Relaxed structures from a DFT study of Zn on Al's site at the Al core of the 30° Shockley partial in AlSb (F-43m)

They can include metastable forms and reference structures, such as a clean host or a free molecule. Learned potentials proposed many of the starting structures, and made any amorphous part.

The defect in the dipole's cell (Al287Sb288Zn, charge +1), relaxed in r2SCAN:
576
Lattice="23.3494 -21.4254 1.0394 22.1577 21.4254 -0.9375 0 0 17.4789" pbc="T T T"
Sb 13.612 10.246 -0.398
Al 16.155 11.129 -0.265
Al 31.293 11.137 -0.334
Sb 18.731 6.682 -0.21
Sb 26.308 6.669 -0.17
Al 21.258 7.565 -0.171
Al 28.817 7.565 -0.221
Sb 21.228 10.238 -0.194
Sb 28.787 10.233 -0.238
Al 23.751 11.124 -0.185
Sb 16.181 13.808 -0.249
Sb 23.753 13.799 -0.154
Al 18.717 14.699 -0.167
Al 26.27 14.689 -0.184
Sb 23.869 3.104 -0.079
Al 18.803 4.011 -0.133
Al 26.377 3.998 -0.097
Sb 18.791 17.377 -0.086
Sb 26.296 17.364 -0.107
Al 21.326 18.28 -0.052
Sb 14.121 -0.488 0.138
Al 24.011 0.434 0.053
Al 16.577 0.457 0.052
Al 14.143 -3.168 0.298
Al 29.255 -3.138 0.281
Sb 31.911 -7.572 0.43
Sb 34.474 -3.932 0.443
Al 11.684 -6.865 0.496
Al 34.448 -6.637 0.529
Sb 11.713 -4.237 0.505
Sb 9.136 -7.634 0.636
Al 6.641 -3.151 0.765
Al 37.051 -3.086 0.871
Sb 6.694 -0.459 0.922
Al 4.245 0.484 1.029
Sb 44.872 -0.46 1.138
Al 42.366 0.449 1.186
Sb 37.173 -0.405 1.3
Sb 4.609 3.14 1.311
Al 7.178 4.009 1.39
Sb 7.239 6.688 1.494
Al 37.577 4.098 1.607
Sb 37.621 6.755 1.651
Al 9.791 7.543 1.703
Sb 12.441 3.071 1.826
Sb 35.073 3.265 1.828
Al 32.57 7.646 1.829
Sb 32.564 10.299 1.838
Al 12.346 11.163 1.764
Sb 14.912 6.679 1.87
Sb 17.432 10.239 1.93
Sb 10.434 -0.669 1.993
Al 14.97 4.003 1.956
Al 30.14 4.017 2.043
Sb 22.526 6.671 2.023
Sb 30.087 6.689 1.957
Al 17.449 7.564 1.961
Al 25.045 7.559 2.016
Sb 25.011 10.231 1.997
Al 19.963 11.128 1.989
Al 27.527 11.118 1.956
Sb 19.979 13.804 2.018
Sb 27.519 13.788 1.984
Al 22.505 14.697 2.041
Sb 20.079 3.113 2.076
Sb 27.644 3.107 2.094
Al 22.599 3.999 2.095
Sb 22.562 17.373 2.125
Al 25.084 18.28 2.106
Sb 25.289 -0.463 2.248
Sb 32.735 -0.464 2.192
Al 27.789 0.437 2.235
Al 22.921 -17.391 2.344
Sb 17.739 -0.448 2.297
Al 12.821 0.446 2.254
Al 20.248 0.447 2.254
Sb 20.398 -18.299 2.376
Sb 22.992 -14.716 2.433
Al 25.521 -13.826 2.447
Sb 22.926 -4.017 2.384
Al 17.881 -3.12 2.406
Al 25.445 -3.134 2.397
Al 17.977 -13.795 2.498
Sb 17.978 -11.128 2.529
Sb 25.546 -11.149 2.482
Al 28.079 -10.267 2.532
Al 20.496 -10.245 2.481
Sb 20.47 -7.573 2.466
Sb 28.07 -7.589 2.507
Al 15.422 -6.7 2.548
Al 22.991 -6.69 2.453
Sb 15.379 -4.027 2.499
Sb 30.56 -4.023 2.498
Al 33.087 -3.102 2.549
Al 30.604 -6.703 2.589
Al 10.398 -3.283 2.615
Al 35.059 0.715 2.61
Sb 33.167 -11.186 2.693
Al 12.934 -10.275 2.675
Sb 12.921 -7.616 2.708
Sb 35.719 -7.565 2.747
Al 7.872 -6.757 2.836
Sb 7.884 -4.093 2.899
Al 38.27 -6.708 2.964
Sb 38.328 -4.025 3.047
Al 8.155 0.455 2.996
Al 40.889 -3.15 3.146
Sb 3.077 -0.462 3.22
Al 0.585 0.458 3.268
Sb 41.143 -0.475 3.363
Al 38.651 0.41 3.43
Sb 8.5 3.079 3.56
Sb 38.807 3.107 3.727
Al 11.078 3.907 3.943
Sb 11.075 6.611 3.918
Al 36.366 7.627 3.855
Al 33.864 4.19 4.02
Sb 33.831 6.826 4.003
Al 13.61 7.547 4.032
Sb 13.613 10.241 3.974
Al 31.301 11.153 4.042
Al 28.824 7.575 4.145
Sb 28.794 10.245 4.133
Al 16.154 11.126 4.103
Sb 16.178 13.808 4.121
Sb 16.258 3.112 4.182
Sb 31.428 3.11 4.202
Al 18.793 3.999 4.241
Sb 18.726 6.672 4.163
Sb 26.315 6.674 4.201
Al 21.254 7.561 4.2
Sb 21.23 10.236 4.177
Al 23.754 11.127 4.185
Sb 23.765 13.804 4.216
Al 18.717 14.691 4.206
Al 26.285 14.698 4.186
Sb 23.875 3.108 4.292
Al 26.383 4.002 4.271
Sb 18.779 17.37 4.293
Sb 26.34 17.378 4.263
Al 21.313 18.276 4.322
Sb 21.541 -0.453 4.434
Sb 29.03 -0.465 4.449
Al 16.413 0.45 4.449
Al 24.043 0.44 4.427
Al 31.525 0.418 4.397
Sb 24.166 -18.291 4.521
Al 26.704 -17.387 4.542
Al 19.152 -17.391 4.577
Sb 26.782 -14.711 4.636
Al 21.737 -13.818 4.626
Sb 24.259 -7.581 4.646
Sb 19.151 -4.016 4.589
Sb 26.73 -4.027 4.601
Al 21.661 -3.124 4.56
Al 29.255 -3.132 4.648
Sb 13.883 -0.468 4.564
Sb 19.218 -14.714 4.663
Al 29.322 -13.828 4.708
Sb 21.752 -11.142 4.662
Sb 29.36 -11.145 4.73
Al 24.278 -10.256 4.663
Al 16.723 -10.246 4.725
Sb 16.699 -7.579 4.717
Al 19.211 -6.687 4.653
Al 26.788 -6.702 4.677
Al 14.1 -3.137 4.673
Sb 14.215 -11.148 4.824
Sb 31.918 -7.565 4.796
Sb 34.484 -3.915 4.792
Al 31.902 -10.261 4.852
Al 11.624 -6.687 4.875
Al 34.453 -6.626 4.895
Sb 11.59 -3.993 4.889
Sb 9.127 -7.609 5.012
Al 6.708 -3.159 5.132
Al 37.074 -3.118 5.229
Sb 6.966 -0.475 5.237
Al 35.125 0.72 5.239
Al 4.434 0.453 5.367
Sb 44.837 -0.466 5.533
Sb 37.445 -0.48 5.645
Al 42.35 0.453 5.586
Sb 4.636 3.125 5.672
Al 7.194 3.999 5.74
Al 37.617 4.101 5.927
Sb 7.248 6.681 5.851
Sb 37.636 6.757 6.012
Sb 35.132 3.24 6.136
Al 9.796 7.542 6.066
Al 12.345 11.165 6.133
Sb 12.4 3.046 6.219
Sb 14.899 6.661 6.246
Al 32.573 7.643 6.206
Sb 32.565 10.297 6.216
Al 14.946 3.978 6.335
Sb 30.088 6.688 6.322
Al 17.439 7.554 6.331
Sb 17.427 10.232 6.298
Al 27.524 11.115 6.327
Sb 20.083 3.114 6.444
Al 30.148 4.014 6.362
Sb 22.527 6.673 6.393
Al 25.045 7.559 6.384
Sb 25.009 10.23 6.368
Al 19.96 11.123 6.359
Sb 19.98 13.8 6.389
Sb 27.513 13.784 6.362
Al 22.507 14.696 6.408
Sb 32.99 -0.393 6.535
Sb 27.651 3.108 6.462
Al 22.601 4.001 6.463
Sb 22.567 17.373 6.488
Al 25.09 18.285 6.464
Sb 17.764 -0.454 6.601
Sb 25.294 -0.461 6.64
Al 20.264 0.447 6.591
Al 27.797 0.437 6.622
Sb 20.395 -18.294 6.744
Al 22.918 -17.386 6.716
Sb 22.991 -14.711 6.803
Al 25.519 -13.815 6.819
Sb 20.472 -7.57 6.842
Al 22.993 -6.688 6.826
Sb 15.381 -4.034 6.84
Sb 22.928 -4.015 6.759
Al 17.881 -3.124 6.761
Al 25.449 -3.132 6.767
Al 12.667 0.429 6.806
Al 17.989 -13.791 6.861
Sb 17.983 -11.124 6.902
Sb 25.55 -11.138 6.851
Al 28.085 -10.255 6.904
Al 20.501 -10.241 6.853
Sb 28.084 -7.574 6.875
Al 15.427 -6.705 6.902
Sb 30.594 -3.996 6.856
Al 33.128 -3.058 6.905
Al 12.934 -10.279 7.004
Sb 12.924 -7.621 7.002
Al 30.621 -6.683 6.956
Sb 33.168 -11.186 7.061
Sb 35.715 -7.562 7.116
Al 7.865 -6.765 7.223
Al 10.373 -3.278 7.193
Al 38.269 -6.723 7.343
Sb 7.863 -4.106 7.31
Sb 38.323 -4.041 7.42
Al 40.881 -3.154 7.529
Sb 3.113 -0.454 7.524
Al 0.612 0.458 7.608
Al 7.998 0.484 7.552
Sb 10.368 -0.661 7.808
Sb 41.126 -0.474 7.773
Al 38.659 0.486 7.82
Sb 8.462 3.111 7.95
Sb 38.817 3.154 8.09
Al 36.371 7.641 8.208
Al 11.055 3.923 8.325
Al 33.861 4.099 8.319
Sb 11.065 6.621 8.291
Sb 13.611 10.245 8.344
Sb 33.86 6.758 8.356
Al 13.604 7.552 8.402
Al 31.293 11.137 8.416
Sb 16.277 3.113 8.549
Sb 18.729 6.684 8.533
Al 28.819 7.564 8.51
Sb 21.226 10.239 8.549
Sb 28.788 10.232 8.502
Al 16.155 11.123 8.472
Sb 16.182 13.801 8.495
Sb 31.406 3.138 8.561
Al 18.8 4.013 8.608
Al 26.38 4 8.635
Sb 26.309 6.67 8.572
Al 21.256 7.566 8.569
Al 23.75 11.125 8.555
Sb 23.751 13.8 8.589
Al 18.718 14.695 8.575
Al 26.268 14.69 8.558
Sb 26.296 17.364 8.637
Al 31.646 0.478 8.689
Sb 23.871 3.105 8.661
Sb 18.79 17.374 8.666
Al 21.327 18.278 8.691
Sb 21.502 -0.451 8.812
Sb 29.139 -0.456 8.794
Al 24.016 0.435 8.803
Al 16.574 0.458 8.793
Sb 24.173 -18.291 8.886
Al 26.712 -17.391 8.901
Al 21.651 -3.122 8.93
Sb 14.118 -0.488 8.878
Al 19.176 -17.38 8.952
Sb 19.224 -14.705 9.032
Sb 26.785 -14.714 8.997
Al 21.744 -13.813 8.998
Sb 21.759 -11.138 9.032
Al 24.284 -10.25 9.034
Sb 24.27 -7.575 9.015
Al 19.2 -6.683 9.024
Al 26.799 -6.693 9.044
Sb 19.137 -4.01 8.96
Sb 26.746 -4.015 8.965
Al 14.142 -3.168 9.039
Al 29.277 -3.131 9.006
Al 29.327 -13.839 9.071
Sb 29.36 -11.154 9.098
Al 16.714 -10.243 9.093
Sb 16.684 -7.573 9.09
Sb 14.194 -11.121 9.189
Al 31.9 -10.266 9.222
Sb 31.913 -7.569 9.166
Al 11.683 -6.864 9.237
Sb 11.712 -4.236 9.246
Sb 34.464 -3.927 9.165
Al 34.449 -6.639 9.274
Sb 9.136 -7.633 9.383
Al 6.641 -3.15 9.508
Al 37.053 -3.182 9.617
Sb 6.693 -0.458 9.667
Al 4.243 0.484 9.777
Sb 44.88 -0.464 9.902
Sb 37.359 -0.489 9.953
Al 42.379 0.448 9.971
Sb 4.607 3.14 10.053
Al 7.176 4.008 10.13
Sb 7.237 6.687 10.234
Al 37.647 4.119 10.304
Al 35.106 0.706 10.45
Sb 37.631 6.77 10.373
Al 9.789 7.543 10.443
Sb 35.119 3.311 10.538
Al 12.343 11.169 10.504
Sb 12.441 3.072 10.566
Sb 14.911 6.681 10.611
Al 32.588 7.615 10.556
Sb 32.572 10.275 10.578
Sb 10.434 -0.669 10.733
Al 14.968 4.005 10.696
Al 30.138 4.022 10.742
Sb 30.092 6.691 10.69
Al 17.446 7.57 10.703
Sb 17.427 10.246 10.676
Sb 25.009 10.232 10.737
Al 19.959 11.131 10.731
Al 27.525 11.118 10.694
Sb 27.518 13.787 10.724
Sb 20.077 3.114 10.815
Sb 27.649 3.105 10.825
Al 22.597 4.001 10.831
Sb 22.524 6.673 10.762
Al 25.042 7.561 10.753
Sb 19.973 13.808 10.765
Al 22.5 14.697 10.783
Al 25.079 18.279 10.85
Sb 22.556 17.373 10.872
Sb 25.327 -0.459 10.984
Sb 32.838 -0.474 10.987
Sb 17.735 -0.449 11.036
Al 12.82 0.447 10.994
Al 20.242 0.447 10.992
Al 27.84 0.436 10.959
Sb 20.404 -18.296 11.12
Al 22.927 -17.389 11.088
Sb 22.935 -4.012 11.121
Al 17.88 -3.121 11.146
Al 25.458 -3.131 11.131
Sb 22.994 -14.713 11.174
Al 17.993 -13.789 11.231
Al 25.523 -13.823 11.187
Sb 25.549 -11.145 11.221
Al 20.502 -10.24 11.219
Sb 20.475 -7.569 11.205
Sb 28.077 -7.582 11.244
Al 22.997 -6.685 11.191
Sb 15.378 -4.029 11.238
Sb 30.572 -4.013 11.227
Sb 17.983 -11.123 11.265
Al 28.082 -10.263 11.272
Al 15.422 -6.703 11.287
Al 30.612 -6.699 11.329
Al 33.125 -3.159 11.328
Sb 33.166 -11.187 11.433
Al 12.936 -10.281 11.409
Sb 12.921 -7.621 11.447
Al 10.398 -3.282 11.356
Sb 35.716 -7.561 11.493
Al 7.871 -6.755 11.579
Sb 7.884 -4.092 11.641
Al 38.268 -6.691 11.702
Al 8.158 0.457 11.737
Sb 38.295 -4.029 11.819
Al 40.84 -3.166 11.882
Sb 3.074 -0.463 11.97
Al 0.581 0.455 12.029
Sb 41.064 -0.474 12.116
Al 38.589 0.505 12.208
Sb 8.501 3.081 12.3
Sb 38.811 3.169 12.473
Al 36.38 7.616 12.589
Al 11.079 3.909 12.683
Al 33.821 4.131 12.749
Sb 11.075 6.612 12.658
Sb 33.851 6.778 12.736
Sb 13.611 10.247 12.714
Al 13.609 7.553 12.772
Al 16.148 11.144 12.847
Al 31.305 11.143 12.776
Sb 16.257 3.112 12.921
Sb 31.38 3.139 12.944
Sb 18.723 6.675 12.902
Sb 26.315 6.674 12.936
Al 21.252 7.563 12.94
Al 28.823 7.575 12.879
Sb 21.227 10.238 12.917
Sb 28.794 10.244 12.869
Al 23.751 11.127 12.925
Sb 16.162 13.827 12.872
Al 18.701 14.705 12.947
Al 26.283 14.697 12.925
Sb 23.874 3.107 13.025
Al 18.792 4.002 12.98
Al 26.38 4.003 13.002
Sb 23.763 13.804 12.956
Sb 18.753 17.384 13.036
Sb 26.339 17.376 13.003
Al 24.045 0.438 13.15
Al 21.291 18.275 13.063
Sb 21.542 -0.455 13.165
Sb 29.084 -0.469 13.183
Al 16.411 0.45 13.188
Al 31.567 0.483 13.153
Sb 24.164 -18.293 13.268
Al 19.177 -17.376 13.323
Al 26.701 -17.389 13.285
Sb 19.152 -4.018 13.326
Sb 26.739 -4.021 13.339
Al 21.663 -3.125 13.297
Sb 13.881 -0.469 13.303
Sb 19.22 -14.701 13.405
Sb 26.778 -14.714 13.377
Al 21.742 -13.812 13.367
Al 29.318 -13.832 13.448
Sb 21.755 -11.137 13.402
Al 24.281 -10.252 13.402
Sb 24.263 -7.576 13.385
Al 19.211 -6.689 13.391
Al 26.794 -6.699 13.416
Al 14.1 -3.138 13.412
Al 29.271 -3.144 13.387
Sb 29.354 -11.151 13.47
Al 16.723 -10.251 13.463
Sb 16.698 -7.583 13.456
Sb 31.908 -7.578 13.538
Sb 34.491 -3.934 13.541
Sb 14.213 -11.157 13.56
Al 31.894 -10.269 13.593
Al 11.625 -6.692 13.613
Al 34.433 -6.621 13.639
Sb 11.591 -3.996 13.628
Sb 9.13 -7.616 13.748
Al 6.707 -3.157 13.872
Zn 37.029 -3.178 13.977
Sb 6.971 -0.475 13.977
Al 4.441 0.452 14.108
Sb 37.324 -0.514 14.337
Sb 44.79 -0.464 14.277
Al 42.287 0.447 14.345
Sb 4.638 3.124 14.412
Al 7.196 4 14.48
Sb 7.249 6.682 14.591
Al 37.635 4.12 14.702
Sb 37.629 6.771 14.764
Al 9.796 7.544 14.806
Al 35.117 0.727 14.884
Sb 35.102 3.333 14.934
Al 32.579 7.623 14.943
Sb 32.568 10.281 14.946
Al 12.345 11.175 14.873
Sb 12.402 3.046 14.958
Sb 14.899 6.662 14.984
Sb 17.424 10.238 15.038
Al 14.947 3.98 15.074
Al 30.119 4.031 15.131
Sb 22.527 6.671 15.129
Sb 30.083 6.698 15.061
Al 17.438 7.559 15.071
Al 25.045 7.558 15.122
Sb 25.01 10.229 15.105
Al 19.957 11.128 15.097
Al 27.525 11.113 15.065
Sb 19.975 13.805 15.124
Sb 27.514 13.781 15.099
Al 22.502 14.697 15.146
Sb 20.084 3.113 15.181
Sb 27.633 3.106 15.197
Al 22.602 4 15.199
Sb 22.561 17.374 15.223
Al 25.085 18.285 15.2
Sb 17.765 -0.455 15.337
Al 20.265 0.446 15.324
Al 27.783 0.435 15.34
Sb 25.284 -0.465 15.359
Sb 32.838 -0.464 15.372
Sb 20.383 -18.3 15.496
Al 22.909 -17.39 15.46
Sb 22.985 -14.714 15.545
Sb 22.927 -4.017 15.497
Al 17.881 -3.126 15.499
Al 25.448 -3.135 15.504
Al 12.669 0.429 15.546
Al 17.989 -13.789 15.608
Al 25.514 -13.819 15.559
Sb 17.98 -11.122 15.643
Sb 25.545 -11.142 15.591
Al 28.079 -10.262 15.644
Al 20.499 -10.242 15.593
Sb 20.47 -7.571 15.581
Sb 28.075 -7.582 15.617
Al 15.427 -6.708 15.641
Al 22.991 -6.69 15.565
Sb 15.381 -4.036 15.578
Sb 30.571 -4.011 15.613
Al 12.935 -10.287 15.744
Sb 12.924 -7.628 15.74
Al 30.611 -6.698 15.698
Al 33.125 -3.151 15.656
Sb 33.169 -11.185 15.8
Sb 35.716 -7.555 15.853
Al 10.374 -3.278 15.931
Al 7.866 -6.766 15.957
Sb 7.864 -4.107 16.047
Al 38.259 -6.666 16.097
Sb 38.287 -3.995 16.158
Al 40.831 -3.155 16.278
Sb 3.109 -0.455 16.256
Al 0.607 0.456 16.332
Al 8.003 0.485 16.29
Sb 10.371 -0.662 16.547
Sb 41.001 -0.462 16.514
Al 38.494 0.497 16.603
Sb 8.464 3.112 16.69
Sb 38.788 3.158 16.87
Sb 11.066 6.622 17.03
Al 36.362 7.639 16.972
Al 11.057 3.924 17.065
Sb 33.842 6.776 17.115
Al 13.606 7.553 17.141
Al 33.82 4.123 17.164
Sb 16.279 3.112 17.288
Sb 31.369 3.141 17.312
Sb 21.499 -0.453 17.545
Sb 29.042 -0.468 17.536
Al 31.515 0.48 17.499
Sb 24.172 -18.294 17.624
Al 26.711 -17.391 17.639
Al 19.152 -17.384 17.699
Sb 26.784 -14.715 17.736
Al 21.735 -13.817 17.74
Sb 19.135 -4.011 17.699
Sb 26.729 -4.025 17.71
Al 21.649 -3.123 17.668
Sb 19.214 -14.709 17.779
Al 29.327 -13.841 17.81
Sb 29.359 -11.156 17.838
Sb 21.753 -11.142 17.773
Al 24.278 -10.256 17.775
Al 16.711 -10.244 17.837
Sb 16.682 -7.574 17.83
Sb 24.261 -7.581 17.755
Al 19.198 -6.684 17.764
Al 26.789 -6.701 17.787
Sb 14.191 -11.121 17.934
Al 31.899 -10.267 17.96
